Computed values

formula  symmetry  theory  total magnetic moment per atom [Bohr magnetons per atom]
tetragonal TiZnSb  P4/nmm  DFT (PBE)  0.00